- Ta$_2$Gd$_3$N$_6$ (I4/mmm, #139): r2SCAN meta-GGA cell volume per atom 14 Å³ per atom
- Cd$_2$SrBaO$_2$S$_2$ (P3m1, #156): r2SCAN meta-GGA cell volume per atom 23 Å³ per atom
- OsFr$_3$H$_7$ (Fmm2, #42): r2SCAN meta-GGA cell volume per atom 19 Å³ per atom
- Ba4SrB3N6 (Im-3m): r2SCAN meta-GGA cell volume per atom 18 Å³ per atom
- Ga$_2$Zn$_3$Mg$_2$ (C2/m, #12): r2SCAN meta-GGA cell volume per atom 17 Å³ per atom
- CoCu$_4$Br$_6$F (Cm, #8): r2SCAN+U cell volume per atom 24 Å³ per atom
- Cs2CuAuBr2Cl4 (I4/mmm): r2SCAN+rVV10 cell volume per atom 29 Å³ per atom
- RuNb$_2$Si$_2$ (C2/m, #12): r2SCAN meta-GGA cell volume per atom 15 Å³ per atom